Q: What does r2SCAN give for the BiAg2CsS3 (110) surface (#14)?
A: The γ_surf is 0.21 J/m2.